First-principles data

tetragonal HfNb2CN2 (space group I4/mmm) by GGA-PBEsol → volume per atom 11.0 Å³ per atom
monoclinic Mo3WTe8 (space group Pm), -1.5% biaxial strain in the (001) plane by PBE+D3(BJ) → unit cell dimension a 6.215 Å, unit-cell edge length b 3.416 Å, c 13.55 Å, theoretical density 8.636 g/cm3, average nearest-neighbor distance 2.723 Å, smallest first-neighbour distance of molybdenum 2.691 Å
rhombohedral Ni4CoSi10 (space group R-3m) by r²SCAN → D(E) averaged from about 0.4 eV below to about 0.4 eV above EF 0.197 states/eV per atom
MoS2, two-dimensional (2D) nanosheet, on the lattice of MoSe2 by GGA-PBE → calculated E_gap 0.77 eV
orthorhombic Zr3HfO8 (space group Amm2), -4.5% uniaxial strain along [001] by GGA-PBE → calculated E_gap 3.64 eV
monoclinic AlSc6YN8 (space group C2/m) by PET-OMAD-S (machine-learned potential) → volume per atom 11.2 Å³ per atom
PbSrRu2O6 (space group P4mm), on the lattice of PbSrSn2O6 by GGA-PBE (remark: doubtful) → largest single-site spin moment (m_max) 1.133 μ_B
monoclinic Co3PdSi4 (space group Pm) by GGA-PBE → theoretical density 6.550 g/cm3, average nearest-neighbor distance 2.295 Å, unit cell dimension a 5.293 Å, unit-cell edge length b 3.147 Å, c 6.021 Å, lattice parameter β (conventional cell) 90.61 degrees